{"compound": "tetragonal CaPdSi₂Ge", "space_group": "I4mm", "method": "optB86b-vdW", "remark": "doubtful: it includes the strain energy of another functional's geometry", "ΔE_f [eV/atom]": -0.50}